Calculated properties

1. gaseous AgCl(PH3), name: chloro(phosphine)silver: ωB97X-D3(BJ) Ag–Cl separation 2.286 Å, Ag–P separation 2.318 Å, angle subtended at Ag by Cl and P 180 deg
2. gaseous AgCl(NH3), name: amminechlorosilver: ωB97X-D3(BJ) Ag–Cl separation 2.278 Å, Ag–N separation 2.173 Å, angle subtended at Ag by Cl and N 180 deg
3. gaseous AgCl(PH3)⁻, doublet, anion of: chloro(phosphine)silver: ωB97X-D3(BJ) Ag–Cl separation 2.423 Å, Ag–P separation 2.476 Å, angle subtended at Ag by Cl and P 157 deg